Calculated properties

| crystal | space group | system | method | ionization energy [eV] |
|---|---|---|---|---|
| HfZrO4 | P21 | (001) surface, 10.6 Å film | DFT-PBE | 4.56 |
| C | - | oxygen substitutional (OC) in a sheet, 1 out of 32 | DFT-PBEsol | 4.05 |